(2×1)-reconstructed Si(100) surface with each dimer capped by one NH2 and one H and all NH2 on the same side of the row, band of the Hf-Cl stretch of Cl bonded to Hf (mixed with the motion of the slab's own bonds; the lower in wavenumber of 2 such; one mode per cell) at the reacting site after the step N-H* + HfCl4 → N-HfCl3* + HCl, 1.2 nm² supercell | rev-vdW-DF2 (remark: not checked against measurements; the product may have lower forms; less sure, as it couples to atoms that were held) | out-of-plane IR intensity per cell: 0.2 km/mol
β-trisilicon tetranitride (#176), Rh(Si) center, total magnetic moment 1 μB for q = -4 and 0 μB for q = -5 | DFT-r2SCAN (remark: an unsure charge correction) | offset ΔQ of the potential energy curve minima for charge states -4 and -5: 1.76 amu^½ Å | largest atomic displacement between the -4 and -5 charge states: 0.13 angstrom
amorphous ZrO2 with one added Ru atom, +2 charge state, Fermi level at the middle of the gap, averaged over supercells using the most stable site in each | r2SCAN+rVV10 on r2SCAN geometries (remark: not checked against measurements; a learned potential made the glass) | solution energy relative to bulk Ru: 1.45 eV | solution energy (atomic Ru reference): -5.22 eV
fivefold site of GaF3(01-12), reaction Ga(HCOO)* + F* + HCOOH(g) → Ga(HCOO)2* + HF(g) at a top Ga atom (originally bonded to 5 F), surface unit cell of 2.01 nm² | r2SCAN+rVV10 (remark: not checked against measurements; a state may be metastable) | reaction energy of ligand uptake: -0.38 eV
one Rh atom on a free-standing h-BN sheet, one layer thick, with a 21.8° grain boundary built from 5-7 dislocation cores with N-N bonds, at its adsorption site for approach from above, sheet supercell of 96 atoms | r2SCAN+rVV10 (remark: the cell has a second, opposite boundary) | HOMO energy relative to the vacuum level on the atom's side: -4.02 eV | lowest unoccupied level relative to vacuum on the atom side: -2.62 eV
solid Sr(C9H10BN6)2 (C9H10BN6 has SMILES c1cnn([BH-](n2cccn2)n2cccn2)c1), molecular crystal, sp. gr. P21/c, Z(primitive) = 4 | r2SCAN+rVV10//rev-vdW-DF2 (remark: the same calculation in rev-vdW-DF2 missed its lab check on differences between like compounds) | ΔE_sub (static, no vibrations): 170.8 kJ/mol | ΔH_sub(298 K) estimated as ΔE_static − 2RT: 165.9 kJ/mol
the gas-phase dissociative ionization e⁻ + Ir(OMe) → Ir + OCH3⁺ (rearranged) + 2 e⁻ | CCSD(T)//ωB97X-D3(BJ) (remark: not checked against measurements) | thermodynamic energy threshold E_thr at 0 K: 10.04 eV
short-circuited Pt(001)/BaTiO3(001)/Pt(001) capacitor with a tetragonal P4mm film, 21 cation planes thick, ending in TiO2, fcc Pt strained to fit the film, abrupt single-domain model, planes counted from the interface that the polarization points away from | r2SCAN+rVV10 (remark: not checked against measurements) | average cation Bader charge in cation layer 1: 2.18 e | average cation Bader charge in cation layer 2: 1.57 e | average cation Bader charge in cation layer 3: 2.29 e | average cation Bader charge in cation layer 4: 1.56 e | average cation Bader charge in cation layer 5: 2.29 e | average cation Bader charge in cation layer 6: 1.56 e
wurtzite AlN alloyed with Gd at 8.33% of the cation sites, (0001) layer biaxially strained by -1%, one Al44Gd4N48 quasirandom cell, no configurational averaging | DFT (LDA) (remark: not checked against measurements) | lattice constant a: 3.120 angstrom | c-axis lattice constant: 5.036 angstrom
the gas-phase dissociation PbH4⁺ (in loosely held pieces) → PbH3 + H⁺ | ωB97M-V//ωB97X-D3(BJ) (remark: not checked against measurements) | dissociation energy at 0 K: 7.95 eV
Cu3P (tricopper phosphide) (#185), r²SCAN geometry | PBEsol + Boltzmann transport with a constant relaxation time (remark: the same calculation in r2SCAN missed its lab check on Hall coefficients for a constant mean free path; a component's sign depends on the scattering that is assumed) | 295 K ordinary Hall coeff. (low field, B along a, − for electrons, + for holes): -6.08 ×10⁻¹⁰ m³/C | ordinary part of the weak-field Hall coefficient at 295 K for H//c (RH < 0 if electron-like): 44.2 ×10⁻¹⁰ m³/C | ordinary Hall effect (OHE) coefficient averaged over orientations at 295 K (weak field, negative for electrons): 10.7 ×10⁻¹⁰ m³/C
reaction Si(CH3)2(N(CH3)2)* → N(CH3)2* + Si(CH3)2* on W(110) | RPBE//rev-vdW-DF2 | intrinsic activation energy of the surface step, from the adsorbed reactant: 0.62 eV
cyclo[C(CH2CH3)CH2CH2CH2CHCH]* → cyclo[C(CH2CH3)CH2CH2CHCHCH]* + H* on Mo(110) | rev-vdW-DF2 | C-H bond length in the transition state (breaking bond): 1.49 angstrom | TS imaginary mode frequency with a frozen slab (absolute value): 898 1/cm | Bader charge on the adsorbate in the transition state (net): -0.91 e | zero-point energy correction to the forward activation energy: -0.13 eV
aqueous conversion of [BiF3(H2O)2] (distorted square pyramidal, singlet) to [BiF3] (trigonal pyramidal, singlet), water in the balanced reaction taken as liquid | ωB97M-V/SMD//B3LYP-D4 with no outer waters (remark: not checked against measurements) | standard Gibbs energy change at 25 °C: 0.2 kJ/mol
[Sb(C4H4O6)(OH)(H2O)2] = [Sb(C4H3O6)(OH)(H2O)]⁻ + H2O + H⁺ in water, ligand, in any protonation state: L-tartrate | ωB97M-V/SMD//B3LYP-D4 with 12 explicit outer waters (remark: this method missed its lab check; the method's mean absolute error on like measurements is 1.6 log units) | dissociation constant (pKa, 25 °C): 3.2 | ΔG°_rxn(25 °C): 18.1 kJ/mol
adlayer of Cp on Si-terminated C49-TiSi2(021) (axes a < c < b), 1.9 nm² surface supercell | rev-vdW-DF2 | work function at an adsorbate density of 0.5 nm⁻²: 4.65 eV | q_Bader per adsorbate (average, 0.5 nm⁻²): -0.60 e | work function at an adsorbate density of 1.1 nm⁻²: 4.40 eV | q_Bader per adsorbate (average, 1.1 nm⁻²): -0.63 e | work function at an adsorbate density of 1.6 nm⁻²: 4.21 eV | q_Bader per adsorbate (average, 1.6 nm⁻²): -0.63 e